Calculated properties

According to BLYP, Ba4PbTe5 [I4/mmm] (remark: doubtful: it includes the strain energy of another functional's geometry) has a formation energy from the elements of -1.61 eV atom⁻¹.
At the r²SCAN+SOC level, Cu2Pd3W [P4/mmm, no. 123] shows a formation energy from the elements of -0.05 eV atom⁻¹.
According to DFT (PBEsol), ZnFeZr2 [P4/mmm, no. 123] has a formation energy from the elements of -0.24 eV atom⁻¹.
According to hybrid DFT (HSE06), YSbSe [I4/mmm, no. 139] has a formation energy from the elements of -1.51 eV atom⁻¹.
At the DFT (r2SCAN) level, MgMo2Pt3 [P4/mmm] shows a formation energy from the elements of -0.46 eV atom⁻¹.
According to DFT (PBEsol), AlMg2Si [Amm2, no. 38] has a formation energy from the elements of -0.01 eV atom⁻¹.
According to RPA@r²SCAN, Mg2NH [R-3m, no. 166] has a formation energy from the elements of -0.64 eV atom⁻¹.
At the DFT (PBEsol) level, AlInTaHf [P4mm, no. 99] shows a formation energy from the elements of -0.16 eV atom⁻¹.
According to r²SCAN+rVV10, Sb4AlP4As [I-4m2, no. 119] has a formation energy from the elements of 0.23 eV atom⁻¹.
At the DFT (PBEsol) level, Cu3CaB [P4mm, no. 99] shows a formation energy from the elements of -0.05 eV atom⁻¹.
At the DFT (PBEsol) level, Hg3BeTeS3 [R3m, no. 160] shows a formation energy from the elements of -0.31 eV atom⁻¹.
At the SCAN level, Ir4NbTa3La2 [C222, no. 21] (remark: doubtful: it includes the strain energy of another functional's geometry) shows a formation energy from the elements of -0.77 eV atom⁻¹.
According to hybrid DFT (HSE06), Na3H2F [I4/mmm, no. 139] has a formation energy from the elements of -1.08 eV atom⁻¹.
According to hybrid DFT (HSE06), HgBeSi2P4 [I-4, no. 82] has a formation energy from the elements of -0.25 eV atom⁻¹.
At the WC level, Co2LaGeP [I4mm, no. 107] (remark: doubtful: it includes the strain energy of another functional's geometry) shows a formation energy from the elements of -0.81 eV atom⁻¹.
According to DFT-LDA, In2MgSe4 [I-4, no. 82] has a formation energy from the elements of -0.70 eV atom⁻¹.
According to r²SCAN+D4, CuLaSi [I-4m2, no. 119] (remark: doubtful: it includes the strain energy of another functional's geometry) has a formation energy from the elements of -0.61 eV atom⁻¹.
At the r²SCAN+rVV10 level, CuSn3O4 [Amm2, no. 38] shows a formation energy from the elements of -1.18 eV atom⁻¹.
At the SevenNet-0 (machine-learned potential) level, SnS2 [I-42d, no. 122] shows a formation energy from the elements of -0.31 eV atom⁻¹. As measured, SnS2 (P-3m1) has a formation enthalpy of -40 kcal/mol (298 K).
At the TM level, Sr2CaPt3Si6 [C2/m] shows a formation energy from the elements of -0.74 eV atom⁻¹.
According to hybrid DFT (HSE06), Ga3AlN2AsSb [Pmm2, no. 25] has a formation energy from the elements of -0.09 eV atom⁻¹.
According to DFT (PBEsol), InScY2N4 [Pmmm, no. 47] has a formation energy from the elements of -1.33 eV atom⁻¹.
According to DFT (PBEsol), Al3Fe4Ge [Im-3m, no. 229] has a formation energy from the elements of -0.34 eV atom⁻¹.
At the DFT (PBEsol) level, Sr2AuSb [Amm2] shows a formation energy from the elements of -0.87 eV atom⁻¹.